Calculated properties

compound  space group  system  theory  result
ordered NiGe0.25Si0.75  Pm  -0.8% uniaxial strain along [001]  PET-OMat-S (machine-learned potential)  atomic volume 12 Å^3/atom
GeAs2S2Te2  Imm2  -  r2SCAN  atomic volume 27 Å^3/atom
CdMnCl4  -  two-dimensional crystal, -2% uniaxial strain in its plane, at right angles to a shortest lattice vector  HSE06  magnetic moment per atom 0.8 μB/atom
Mn3TlTe3  P63/m  -  LDA  mean density of states in a window of roughly ±0.4 eV centred on EF 0.685 states/eV per atom; spin polarization near EF 60.76 %; largest atomic spin magnetic moment 1.171 μ_B